DFT results

Formula  System  Functional  Remark  ⁷¹Ga C_Q [MHz]
a-InGaZnO<sub>4</sub> (cooling rate 270 K/ps)  Ga atom (bonded to 4 O; 2.26 Å from the defect) at interstitial H (charge -1; as a hydroxyl; nearest metals Ga at 2.3 Å, Ga at 2.3 Å, Zn at 2.4 Å, Zn at 2.5 Å and In at 3.2 Å)  HSE06 on r²SCAN geometries  such values missed their lab check; a learned potential made the glass; metals trap two of the electrons, and in HSE06 such forms are almost never as stable as charge +1; includes a lasting rearrangement of the glass; the sign means little, as η is near 1  -18.0